trigonal Al2InAs3 [P3m1, #156], (11-20) facet, 6.2 Å thin film
functional: PBE
electron affinity: 4.77 eV

tetragonal GaMg6LiO8 [P4/mmm, #123], neutral antisite Ga on the Mg sublattice (Ga(Mg)) (site 3 of 3), 32-atom cell, μ_i = μ_i(pure element)
functional: PBE
defect formation energy: 4.01 eV

Sn2SSe2Te [Pm]
functional: PBEsol
density of states within about 0.2 eV of the Fermi level: 0.113 states/eV per atom

trigonal MoWN2 [P3m1, #156], neutral antisite Mo on the W sublattice (Mo(W)), supercell size: 36 atoms
functional: LDA
density of states within about 0.4 eV of the Fermi level: 0.650 states/eV per atom